- trigonal CsK2O8P2Sc (space group P-3m1), neutral Cs_K defect, relative to the pure elements, supercell of 28 atoms: PET-OMat-S (machine-learned potential) defect formation enthalpy ΔH_f 0.59 eV
- orthorhombic Cl4Fe (space group Cmmm), neutral Fe_Cl defect (1-fold site), 30-site supercell, μ_Cl at the Cl-rich limit: MACE-MPA-0 (machine-learned potential) (remark: doubtful: it includes the strain energy of another functional's geometry) defect formation enthalpy ΔH_f 2.57 eV
- Y2CS (space group R-3m), neutral C vacancy, 28-atom cell, from the pure elements: PBEsol defect formation enthalpy ΔH_f 0.50 eV
- In4Ga4Se7Te (space group Pm), neutral O interstitial, 32-atom cell, from the pure elements: rVV10 defect formation enthalpy ΔH_f -2.17 eV
- Na2AgSbBr6 (space group R3), neutral Ag vacancy, 40-atom cell, from the pure elements: HSE06 (remark: doubtful: it includes the strain energy of another functional's geometry) defect formation enthalpy ΔH_f 1.38 eV
- monoclinic CdS5SeZn5 (space group Cm), neutral S_i defect, relative to the pure elements, supercell of 36 atoms: HSE06 defect formation enthalpy ΔH_f 1.81 eV
- Pd3Sb2S2 (space group I213), neutral Sb vacancy, 28-atom cell, from the pure elements: HSE06 (remark: doubtful: it includes the strain energy of another functional's geometry) defect formation enthalpy ΔH_f 0.40 eV
- orthorhombic Se6TeZn7 (space group Imm2), neutral V_Zn defect (site 4 of 4), relative to the pure elements, supercell of 28 atoms: rev-vdW-DF2 (remark: doubtful: it includes the strain energy of another functional's geometry) defect formation enthalpy ΔH_f 2.99 eV
- orthorhombic Cd2SSe3Zn2 (space group Amm2), neutral V_Cd defect, relative to the pure elements, supercell of 32 atoms: BEEF-vdW (remark: doubtful: it includes the strain energy of another functional's geometry) defect formation enthalpy ΔH_f 2.81 eV
- monoclinic AsGa5InN5 (space group Cm), neutral V_N defect (site 4 of 5), relative to the pure elements, supercell of 36 atoms: SG4 (remark: doubtful: it includes the strain energy of another functional's geometry) defect formation enthalpy ΔH_f 1.27 eV
- rhombohedral C4TaTi7 (space group R3m), neutral N_i defect, relative to the pure elements, supercell of 24 atoms: MACE-MPA-0 (machine-learned potential) defect formation enthalpy ΔH_f -3.76 eV
- orthorhombic BGa3P4 (space group Amm2), neutral P_i defect, relative to the pure elements, supercell of 32 atoms: PBEsol defect formation enthalpy ΔH_f 0.88 eV
- orthorhombic AuIr2Zn4 (space group Cmmm), neutral V_Zn defect (11-fold site), relative to the pure elements, supercell of 28 atoms: MACE-MPA-0 (machine-learned potential) defect formation enthalpy ΔH_f 1.86 eV
- K3TaSeTe3 (space group R3m), neutral Te-on-Ta antisite, 32-atom cell, from the pure elements: r2SCAN defect formation enthalpy ΔH_f 2.63 eV
- tetragonal GaZn2 (space group I4/mmm), neutral Zn_Ga defect, 27-site supercell, μ_Ga at the Ga-rich limit: r2SCAN defect formation enthalpy ΔH_f -0.20 eV
- monoclinic Ir4SrZn8 (space group C2/m), neutral N_i defect, relative to the pure elements, supercell of 26 atoms: PBEsol defect formation enthalpy ΔH_f 1.36 eV
- monoclinic C3Si8Sn3 (space group Cm), neutral V_Si defect (site 3 of 8), relative to the pure elements, supercell of 42 atoms: r2SCAN defect formation enthalpy ΔH_f 0.50 eV
- rhombohedral Ag3SSe3Ta (space group R3m), neutral V_S defect, relative to the pure elements, supercell of 32 atoms: GAM (remark: doubtful: it includes the strain energy of another functional's geometry) defect formation enthalpy ΔH_f 1.19 eV
- tetragonal Al2AsIn2Sb3 (space group P-4m2), neutral V_Al defect, relative to the pure elements, supercell of 32 atoms: SCAN+rVV10 (remark: doubtful: it includes the strain energy of another functional's geometry) defect formation enthalpy ΔH_f 2.92 eV
- tetragonal Al6AuBa (space group P4/mmm), neutral Al_i defect, relative to the pure elements, supercell of 32 atoms: r2SCAN defect formation enthalpy ΔH_f 1.32 eV
- tetragonal Al2MnPdPt2Ti2 (space group P-4m2), neutral Pt_Pd defect, relative to the pure elements, supercell of 32 atoms: PET-OMAD-S (machine-learned potential) defect formation enthalpy ΔH_f -0.33 eV
- TiNbSi4 (space group C2/m), neutral Nb vacancy, 36-atom cell, from the pure elements: r2SCAN defect formation enthalpy ΔH_f 1.84 eV
- tetragonal Co8Ti (space group I4/mmm), neutral V_Co defect (next to 11 Co and 1 Ti), 27-site supercell, μ_Ti at the Ti-rich limit: MACE-MPA-0 (machine-learned potential) defect formation enthalpy ΔH_f 1.65 eV
- trigonal H6K2NaRh (space group P-3m1), neutral K_i defect, relative to the pure elements, supercell of 30 atoms: LDA (remark: doubtful: it includes the strain energy of another functional's geometry) defect formation enthalpy ΔH_f 0.93 eV